Calculated properties

Cu₂NbTi₂W in P4mm
functional: AM05
density of states within about 0.4 eV of the Fermi level: 0.744 states/eV per atom
energy of mixing from TiWCu and TiNbCu in the P4/nmm structure: 5.132 meV/atom

FH₇O₂V₄ in P1
functional: vdW-DF2
remark: doubtful: it includes the strain energy of another functional's geometry
energy of mixing from V2OF4 and V2OH4 in the C2/c structure: 16.20 meV/atom

Al₄FeY in Pmma, (001) surface, d_slab = 13.3 Å
functional: mBEEF
remark: doubtful: it includes the strain energy of another functional's geometry
surface energy: 1.44 J/m²

Nb₂O₇Sr₂ in C2/m, (110) surface, d_slab = 5.6 Å
functional: PBEsol
electron affinity: 2.54 eV